First-principles data

transition-state theory on optB88-vdW//r2SCAN+rVV10 predicts that the reaction C2H5O* + H2 → EtOH + H* at a full inhibitor layer of ethanol (bound by EtOH → C2H5O* + ½ H2; 5.7 per nm²) on bare ruthenium(0001) (1.57 nm² cell, gas at 10 Pa) (remark: r2SCAN+rVV10 missed its lab check on layers' densities and losses; a barrierless path may exist; a higher saddle may lie on the way) has a log10 of the reverse rate constant in s⁻¹ (250 °C) of 7.1 and a log10 of the reaction probability per collision (250 °C) of -4.8.
r2SCAN + defect scattering theory gives a substitutional Ge dopant in Al (Fm-3m) a residual resistivity in the dilute limit of 0.939 μΩ cm per at.%.